Ir8Te3S9 (P1) was studied in PBEsol, where its density equals 10.64 g/cm3, its avg. NN distance rNN equals 2.371 Å, its cell parameter a equals 6.214 Å, its lattice parameter b equals 6.346 Å, its length of lattice vector c equals 8.747 Å and its mean interatomic distance between sulfur and its 4 nearest neighbouring atoms equals 2.426 Å.
Within PBEsol, Na2ZnSnS4 (I-42m) is found to have a density of 3.037 g/cm3, an avg. NN distance rNN of 2.445 Å, a cell parameter a of 5.438 Å, a length of lattice vector c of 13.25 Å and a mean interatomic distance between sodium and its 4 nearest neighbouring atoms of 2.712 Å.
ScFeO3 (Pnma, No. 62) was studied in r²SCAN, where its density equals 4.777 g/cm3, its avg. NN distance rNN equals 2.007 Å, its cell parameter a equals 5.392 Å, its lattice parameter b equals 7.582 Å, its length of lattice vector c equals 5.061 Å and its mean interatomic distance between iron and its 6 nearest neighbouring atoms equals 2.015 Å.
BaCaMn4Bi4 (Pm, No. 6) was studied in r²SCAN (remark: not the ground state), where its density equals 7.292 g/cm3, its avg. NN distance rNN equals 2.965 Å, its cell parameter a equals 8.089 Å, its lattice parameter b equals 4.277 Å, its length of lattice vector c equals 8.164 Å and its lattice parameter β (conventional cell) equals 96.16 deg.
In3GaBNP4 (Cm, No. 8) was studied in PBEsol, where its density equals 4.949 g/cm3, its avg. NN distance rNN equals 2.146 Å, its cell parameter a equals 12.10 Å, its lattice parameter b equals 3.755 Å, its length of lattice vector c equals 9.420 Å and its lattice parameter β (conventional cell) equals 118.1 deg.
Within r²SCAN, Mg2GeSe4 (Fd-3m, No. 227) is found to have a density of 4.509 g/cm3, an avg. NN distance rNN of 2.490 Å, a cell parameter a of 10.88 Å and a mean interatomic distance between germanium and its 4 nearest neighbouring atoms of 2.411 Å.
Within r²SCAN, Ca8PdAu5Zn2 (Fmm2, No. 42) is found to have a density of 6.348 g/cm3, an avg. NN distance rNN of 2.903 Å, a cell parameter a of 8.133 Å, a lattice parameter b of 8.931 Å, a length of lattice vector c of 22.23 Å and a mean interatomic distance between gold and its 2 nearest neighbouring atoms of 2.779 Å.
La8Bi2AsP3Te2 (C2/m) was studied in r²SCAN, where its density equals 6.387 g/cm3, its avg. NN distance rNN equals 3.104 Å, its cell parameter a equals 15.40 Å, its lattice parameter b equals 8.890 Å, its length of lattice vector c equals 9.022 Å and its lattice parameter β (conventional cell) equals 124.7 deg.
Within r²SCAN, WS2O (P6/mmm) is found to have a density of 4.819 g/cm3, an avg. NN distance rNN of 2.123 Å, a cell parameter a of 9.127 Å, a length of lattice vector c of 3.782 Å, a mean interatomic distance between oxygen and its 2 nearest neighbouring atoms of 1.891 Å and a mean interatomic distance between sulfur and its 2 nearest neighbouring atoms of 2.355 Å.
Zr2TaNb2VN2 (I4mm) was studied in r²SCAN, where its density equals 8.786 g/cm3, its avg. NN distance rNN equals 2.287 Å, its cell parameter a equals 4.653 Å, its length of lattice vector c equals 21.93 Å, its mean shortest distance from Ta to any other atom equals 2.428 Å and its mean shortest distance from V to any other atom equals 2.380 Å.
Hg6AsP3Cl4 (P1) was studied in HSE06+D3, where its density equals 6.358 g/cm3, its avg. NN distance rNN equals 2.375 Å, its cell parameter a equals 6.097 Å, its lattice parameter b equals 8.297 Å, its length of lattice vector c equals 8.804 Å and its mean interatomic distance between arsenic and its 3 nearest neighbouring atoms equals 2.458 Å.
Within r²SCAN, TaNbAs2 (Pc, No. 7) is found to have a density of 10.07 g/cm3, an avg. NN distance rNN of 2.615 Å, a cell parameter a of 4.880 Å, a lattice parameter b of 4.880 Å, a length of lattice vector c of 6.353 Å and a lattice parameter β (conventional cell) of 112.6 deg.
Au3Zn2Cu6 (C2/m) was studied in r²SCAN, where its density equals 12.29 g/cm3, its avg. NN distance rNN equals 2.639 Å, its cell parameter a equals 8.493 Å, its lattice parameter b equals 3.727 Å, its length of lattice vector c equals 9.749 Å and its lattice parameter β (conventional cell) equals 105.1 deg.
MnReAu2Ga4 (C2/m) was studied in PBEsol, where its density equals 12.14 g/cm3, its avg. NN distance rNN equals 2.561 Å, its cell parameter a equals 12.97 Å, its lattice parameter b equals 5.673 Å, its length of lattice vector c equals 9.366 Å and its lattice parameter β (conventional cell) equals 133.5 deg.
DyVO4 (I41/amd) was studied in PBEsol, where its density equals 5.835 g/cm3, its avg. NN distance rNN equals 1.806 Å, its cell parameter a equals 7.121 Å, its length of lattice vector c equals 6.229 Å and its mean interatomic distance between dysprosium and its 8 nearest neighbouring atoms equals 2.354 Å. Measurements on it find a = 7.145, c = 6.31 Å (zircon type).
Within PBEsol, Cr2In4Se7S (Cm, No. 8) is found to have a density of 5.655 g/cm3, an avg. NN distance rNN of 2.548 Å, a cell parameter a of 13.54 Å, a lattice parameter b of 7.698 Å, a length of lattice vector c of 8.026 Å and a lattice parameter β (conventional cell) of 126.3 deg.
Within r²SCAN, Y2Nb3C4 (C2/m, No. 12) is found to have a density of 6.569 g/cm3, an avg. NN distance rNN of 2.208 Å, a cell parameter a of 10.77 Å, a lattice parameter b of 3.237 Å, a length of lattice vector c of 8.247 Å and a lattice parameter β (conventional cell) of 117.4 deg.
SrS6 (C2/c) was studied in r²SCAN, where its density equals 2.463 g/cm3, its avg. NN distance rNN equals 2.172 Å, its cell parameter a equals 10.08 Å, its lattice parameter b equals 8.811 Å, its lattice parameter β (conventional cell) equals 111.5 deg and its mean interatomic distance between strontium and its 8 nearest neighbouring atoms equals 3.184 Å.
Within r²SCAN, Sc9Bi3CN2 (P-3m1, No. 164) is found to have a density of 6.459 g/cm3, an avg. NN distance rNN of 2.440 Å, a cell parameter a of 6.381 Å, a length of lattice vector c of 7.813 Å, a mean interatomic distance between nitrogen and its 6 nearest neighbouring atoms of 2.250 Å and a mean interatomic distance between carbon and its 6 nearest neighbouring atoms of 2.267 Å.
Within r²SCAN, Ba2Sr2O3 (Cmm2, No. 35) is found to have a density of 4.058 g/cm3, a cell parameter a of 8.254 Å, a lattice parameter b of 8.408 Å, a length of lattice vector c of 5.872 Å and a mean interatomic distance between strontium and its 3 nearest neighbouring atoms of 2.438 Å.
Mn2Fe4Ni (Imm2, No. 44) was studied in r²SCAN, where its density equals 7.420 g/cm3, its avg. NN distance rNN equals 2.569 Å and its mean interatomic distance between nickel and its 12 nearest neighbouring atoms equals 2.602 Å.
Within PBEsol, Zn4Ge4Te3Se (P3m1, No. 156) is found to have a density of 6.615 g/cm3, an avg. NN distance rNN of 2.687 Å, a cell parameter a of 7.800 Å, a length of lattice vector c of 4.830 Å, a mean interatomic distance between tellurium and its 6 nearest neighbouring atoms of 2.850 Å and a mean interatomic distance between selenium and its 6 nearest neighbouring atoms of 2.729 Å.
Within HSE06, Cd3Zn2TeSe4 (Cm, No. 8) is found to have a density of 5.488 g/cm3, an avg. NN distance rNN of 2.570 Å, a cell parameter a of 14.11 Å, a lattice parameter b of 4.262 Å, a length of lattice vector c of 10.50 Å and a lattice parameter β (conventional cell) of 119.2 deg.
Within r²SCAN, LaY2Lu3N6 (C2/m, No. 12) is found to have a density of 8.742 g/cm3, an avg. NN distance rNN of 2.377 Å, a cell parameter a of 6.005 Å, a lattice parameter b of 10.39 Å, a length of lattice vector c of 5.975 Å and a lattice parameter β (conventional cell) of 109.4 deg.
Within r²SCAN, LaYCu4Si4 (Cmmm) is found to have a density of 6.048 g/cm3, an avg. NN distance rNN of 2.535 Å, a cell parameter a of 5.751 Å, a lattice parameter b of 9.890 Å, a length of lattice vector c of 5.738 Å and a mean interatomic distance between yttrium and its 16 nearest neighbouring atoms of 3.151 Å.
BaYAgIn (Imm2, No. 44) was studied in PBEsol, where its density equals 6.434 g/cm3, its avg. NN distance rNN equals 3.351 Å and its mean interatomic distance between barium and its 8 nearest neighbouring atoms equals 3.351 Å.
Within r²SCAN, Au7CdAg2 (C2/m, No. 12) is found to have a density of 16.01 g/cm3, an avg. NN distance rNN of 2.897 Å, a mean interatomic distance between silver and its 12 nearest neighbouring atoms of 2.918 Å and a mean interatomic distance between cadmium and its 12 nearest neighbouring atoms of 2.934 Å.
Al2Ga6TeS5Se2 (Cm, No. 8) was studied in rev-vdW-DF2, where its density equals 4.000 g/cm3, its avg. NN distance rNN equals 2.404 Å, its cell parameter a equals 32.70 Å, its lattice parameter b equals 3.713 Å, its length of lattice vector c equals 6.401 Å and its lattice parameter β (conventional cell) equals 101.2 deg.
Hf6Co4Cu5Au (Amm2) was studied in r²SCAN, where its density equals 12.21 g/cm3, its avg. NN distance rNN equals 2.562 Å, its cell parameter a equals 6.349 Å, its lattice parameter b equals 11.66 Å, its length of lattice vector c equals 6.692 Å and its mean interatomic distance between gold and its 12 nearest neighbouring atoms equals 2.891 Å.
Within r²SCAN, In3Ga3P2Sb2As2 (C2, No. 5) is found to have a density of 5.252 g/cm3, an avg. NN distance rNN of 2.519 Å, a cell parameter a of 17.84 Å, a lattice parameter b of 5.957 Å, a length of lattice vector c of 6.004 Å and a lattice parameter β (conventional cell) of 90.06 deg.
indium monosulfide (Cmcm, No. 63) was studied in rev-vdW-DF2, where its density equals 4.614 g/cm3, its avg. NN distance rNN equals 2.544 Å and its mean interatomic distance between indium and its 4 nearest neighbouring atoms equals 2.610 Å. When InS (Pnnm) is measured, the density is 5.18 g/cm³.
La4Co2ZnCd2 (Pm, No. 6) was studied in r²SCAN, where its density equals 7.154 g/cm3, its avg. NN distance rNN equals 2.774 Å, its cell parameter a equals 7.548 Å, its lattice parameter b equals 3.856 Å, its length of lattice vector c equals 8.142 Å and its lattice parameter β (conventional cell) equals 109.3 deg.